Simulation summary

At the PET-MAD-S 1.6 (machine-learned potential) level, Al₂GaInP₃As (Amm2, no. 38) (Amm2-ordered, unlike-pair fraction 100%) shows an atomic volume of 22.2 Å³ per atom.
According to r2SCAN+rVV10, MoReTe₄ (molybdenum rhenium telluride) (P-6m2, no. 187) has a net spin moment of 0.17 μB per atom.
At the PBEsol level, α-NaAlO2 (R-3m) (-1% uniaxial strain along [1-100]) (remark: doubtful) shows a m_h* (harmonic average over directions) of 1.055 m0.
According to PET-OMat-S (machine-learned potential), AlIn₂AsSb₂ (P3m1, no. 156) has a heat of formation of -0.13 eV per atom.